## Mg2Cd3TeS4 [I-4m2], N-on-Te substitution
r2SCAN+rVV10 with HSE06 band edges results
remark: further charges may be stable
ε(0/−1) − Ev: 0.30 eV
Ec − ε(0/−1): 1.47 eV

## Ca5Au2 [C2/c], (110) surface, ending in Ca over Au
r2SCAN results
work function: 2.75 eV

## α-Zn2V2O7, antisite vanadium on the Zn sublattice
r2SCAN with HSE06 band edges results
unpaired-spin count for q = +3: 0.00
unpaired-spin count for q = +2: 1
unpaired-spin count for q = +1: 2
unpaired-spin count for q = 0: 3

## PdSeO4 [C2/c], Cl on O's site, site 8f at 0.02 0.23 0.08
r2SCAN with HSE06 band edges results
ε(+1/0) − Ev: 0.78 eV
Ec − ε(+1/0): 2.53 eV
ε(0/−1) − Ev: 1.60 eV
Ec − ε(0/−1): 1.71 eV

## Sr3CrTi2O9 [P-3m1]
r2SCAN results
energy above hull (E_hull): 7 meV atom⁻¹
cohesive energy Ec: 6.12 eV atom⁻¹
calculated density: 5.27 g/cm³

## K2HgCl4·H2O [Pbam], (001) surface plane, top layer HgO, then 2 Cl, from the bulk band edges
HSE06 results
electron affinity (EA): 4.14 eV

## Ba2LaNbO6 [C2/m], K on Ba's site
DD-RSH-CAM results
ε(+1/−1) − Ev: 1.83 eV
Ec − ε(+1/−1): 3.91 eV

## wurtzite AlN [P63mc], Y on Al's site next to a vacancy of N
HSE06 results
remark: another spin is within 0.1 eV
total magnetic moment in charge state -1: 2 μB